Simulation summary

r2SCAN predicts that CaNbBi$_2$O$_8$(010) (Cmmm) (7.1 Å thick film) has an E$_{surf}$ of 0.54 J/m2. r2SCAN gives a Ca-for-Mg substitution (site 2 of 3) in Mg$_6$LaCu$_2$ (P4/mmm) (site fraction 1/24) a lattice parameter a of 4.352 angstrom, a c of 10.54 angstrom, a ⟨d$_{NN}$⟩ (dopant site, 12-fold coordination) of 3.266 angstrom and a change in average atomic volume of 1.960 %. r2SCAN gives a W-for-As substitution (6-fold site) in monoclinic As$_2$Te$_3$ (site fraction 1/12) a net μ$_{spin}$ per cell of 3 μ_B and a largest single-site spin moment (m$_{max}$) of 1.904 μ_B. M08-SO predicts that a Br-for-O substitution (1-fold site) in BaTiV$_2$O$_8$ (P-3m1) (site fraction 1/24) (remark: doubtful) has a computed maximum gap around the Fermi energy of 5.859 eV. ωB97X predicts that a Mg-for-Ga substitution (site 2 of 7) in Ga$_7$AlN$_8$ (P3m1) (Mg doping level: 14.3%) (remark: doubtful: the moment doesn't fit the electron count, so bands are partly filled on this k-mesh) has a computed maximum gap around the Fermi energy of 1.504 eV, a computed gap between the highest occupied and lowest unoccupied levels of 0.000 eV, a net μ$_{spin}$ per cell of 0.625 μ_B and a largest single-site spin moment (m$_{max}$) of 0.568 μ_B. PBEsol predicts that Fe substituting for Cu in 3R beta-CuCNS (R3m) (1 in 8) has a substitution energy of 0.93 eV. r2SCAN gives Sc$_3$AgAl$_3$Ge$_2$(10-10) (P-62m) (11.7 Å thick film) a DOS within ~0.2 eV of E$_F$ of 0.495 states/eV per atom. LAK predicts that a Si-for-C substitution in HfZr$_2$CN$_2$ (I4/mmm) (site fraction 1/5) (remark: doubtful: it includes the strain energy of another functional's geometry) has a substitution energy of 3.90 eV.